Simulation summary

r2SCAN+D3(BJ) run on Ga7AlTe2Se6 (P3m1), +1% uniaxial strain along [1-100] finished: mh* (harmonic average over directions) = 0.329 m0, strain energy = 0.639 meV atom⁻¹, longitudinal stress in uniaxial tension (+) or compression (−) = 0.866 GPa